Simulation summary

Compound; Symmetry; Functional; Remark; Net magnetic moment [μB/atom]
TcZn16Si15O48; P1; r²SCAN; the magnetic order is undecided; 0.04
AgSbSe3; Pnma; r2SCAN+rVV10; -; 0.00
Sr6YGa(BO3)6; R-3; HSE06; -; 0.00
Zr6N; P-3m1; r²SCAN; -; 0.00
TlIn5Se7; P21/m; r2SCAN+rVV10; -; 0.00
Ta2CTe2; P-3m1; vdW-DF-cx; -; 0.00
BeCu2SiSe4; I-42m; r²SCAN; -; 0.00
SnSc2O2; I4/mmm; r²SCAN; -; 0.00
CsTbS2; P63/mmc; rev-vdW-DF2; 4f moments left out; 0.00
NiY27B53; P-6m2; r²SCAN; -; 0.00
Ca3MgO4; Pm-3m; r²SCAN; -; 0.00
Mo2Ga2C; P63/mmc; r²SCAN; -; 0.00
Hf3Ca2O8; C2/m; r²SCAN; -; 0.00
tristrontium tungstate; R-3; HSE06; -; 0.00
Al3Co5; Cmmm; PBEsol; -; 0.48
InZr3N; Cmcm; LDA; -; 0.00
Zn2AgBO4; I-42m; HSEsol; -; 0.00
NiB31N32; C2; r2SCAN+rVV10; -; 0.00
Hg11PbCs12Sb12Se36; Cm; HSE06; -; 0.00
Sn3SrSe4; R-3m; r²SCAN; -; 0.00
Sc15NiMg8O32; C2/m; PBE0; the magnetic order is undecided; 0.02
PtFe5; Cmmm; r²SCAN; -; 2.44
AgCu2Y6; Immm; r²SCAN; -; 0.00
GaNbRh2; I4/mmm; r2SCAN+rVV10; -; 0.00
Cu2MgCa2; C2/c; r²SCAN; -; 0.00
Hf3O; R-3c; r2SCAN+rVV10; -; 0.00
InGeSb; P-3m1; r2SCAN+rVV10; -; 0.00
Ga2GeO5; P-1; r²SCAN; -; 0.00
GaTaRh2; I4/mmm; r²SCAN; -; 0.00
Ti3ZrN4; Pm-3m; r²SCAN; -; 0.00
NbSeS; R3m; rev-vdW-DF2; -; 0.00
Ag24NO32P7; I23; r2SCANh; -; 0.00